Computed values

optPBE-vdW gives HfV3Bi2 (Cmcm) (remark: doubtful) a net spin moment of 0.2 μ_B/atom.
HSE06 predicts that rhombohedral lanthanum oxide (La2O3) (R-3c) has a lattice parameter a of 6.220 Å and a unit cell dimension c of 15.72 Å.
HSE06 predicts that Ga substituting for Zn (site 2 of 3) in Mg3Zn3S4Se2 (P3m1) (1 in 12) has a calculated energy gap between occupied and unoccupied states of 0.000 eV.
PBEsol gives tetragonal Ba2CaRuO6 (I4/m) (remark: not the ground state) a formation enthalpy of -2.3 eV/atom.
r2SCAN gives Bi substituting for Te in Ba2SeTe (R-3m) (1 in 7) a total spin magnetic moment of the cell of 1 μB.
r2SCAN-L gives B2 VRu (Pm-3m) a mean density of states in a window of roughly ±0.4 eV centred on E_F of 1.705 states/eV per atom.
HSE06 predicts that Hg3Zn2Te5 (C2) has a formation enthalpy of -0.4 eV/atom.
HSE06 predicts that Ge2N2O (Cmc21) has a calculated largest gap near E_F of 4.451 eV and a calculated energy gap between occupied and unoccupied states of 4.451 eV.
r2SCAN gives a neutral Ba vacancy (VBa) (12-fold site) in tetragonal Ba3Ru2O7 (I4/mmm) (pure-element reservoirs, 24-atom supercell) an E_form of 6.8 eV.
PET-OMat-S (machine-learned potential) gives a neutral Zn vacancy (VZn) in trigonal ordered Cd0.75Zn0.25S0.5Te0.5 (P3m1) (pure-element reservoirs, 32-atom supercell) an E_form of 2.4 eV.
SevenNet-0 (machine-learned potential) gives hexagonal CaMg3Cu3 (P63/m) a C44 of 22.26 GPa, a VRH Poisson's ratio of 0.322, an isotropic aggregate V_P of 3.741 km s⁻¹, a v_t (polycrystal) of 1.917 km s⁻¹ and a θ_D from elastic constants of 237.8 K.
LDA gives orthorhombic Y3Sn7 (Cmmm) (remark: doubtful: it includes the strain energy of another functional's geometry) a formation enthalpy of -0.6 eV/atom.
MS-PBEl predicts that Ge7SbSi16 (C2/m) (close pair) (remark: doubtful: it includes the strain energy of another functional's geometry) has a pair interaction energy (negative = attractive) of 0.101 eV.
r2SCAN predicts that a neutral Cd vacancy (VCd) (site 3 of 3) in rhombohedral Cd3InAlO6 (R3m) (simulation box of 33 atoms) has a calculated largest gap near E_F of 0.488 eV and a calculated energy gap between occupied and unoccupied states of 0.000 eV.
HSE06 predicts that Mn incorporated on the Co sublattice (MnCo) (site 2 of 2) in orthorhombic Co2NiCuAl4 (Pmm2) (site fraction 1/8) has a mean density of states in a window of roughly ±0.4 eV centred on E_F of 0.254 states/eV per atom.
r2SCAN gives the (001) facet of orthorhombic BaCuSn2 (Cmcm) (4.6 Å thick) a mean density of states in a window of roughly ±0.2 eV centred on E_F of 0.612 states/eV per atom.
SCAN predicts that hexagonal Zr6IrBi2 (P-62m) (remark: doubtful: it includes the strain energy of another functional's geometry) has a formation enthalpy of -0.7 eV/atom.
HSE06 gives Au incorporated on the Pd sublattice (AuPd) (12-fold site) in monoclinic SrPd3P (C2/m) (site fraction 1/18) (remark: doubtful: it relaxed to a cell whose proportions differ from the given one's by over 8%) a substitution energy E_sub of 0.5 eV.
WC gives ZrIn2Ga (I4/mmm) a mean density of states in a window of roughly ±0.2 eV centred on E_F of 0.303 states/eV per atom and a mean carrier speed at the Fermi energy of 7.219 10⁵ m/s.
HSE06 predicts that the (110) surface of YTi2Rh3 (P4/mmm) (8.7 Å film) has a vacuum work function of 3.8 eV.
PET-OMat-S (machine-learned potential) gives a neutral Pt vacancy (VPt) (site 1 of 5) in tetragonal Mn3Pt12Sn (P4/mmm) (pure-element reservoirs, 32-atom supercell) an E_form of 1.6 eV.
HSE06 gives Sb incorporated on the Bi sublattice (SbBi) in cubic RhBiS (P213) (site fraction 1/8) (remark: doubtful: it includes the strain energy of another functional's geometry) a substitution energy E_sub of -0.6 eV.
r2SCAN gives Cl substituting for O (next to 1 Mg and 3 Mo) in MgMo2O5 (Cmcm) (1 in 30) (remark: doubtful: the cells may differ in a second way, such as a distortion that only some of them made, so their differences needn't come from the stated change) a substitution energy E_sub of 1.7 eV.
r2SCAN predicts that Fe incorporated on the Co sublattice (FeCo) in cubic HfIrCoIn (F-43m) (site fraction 1/8) has a mean density of states in a window of roughly ±0.4 eV centred on E_F of 0.374 states/eV per atom, a spin polarization near the Fermi level of 34.40 %, a total spin magnetic moment of the cell of 7.796 μB and a highest spin moment of any atom of 1.411 μB.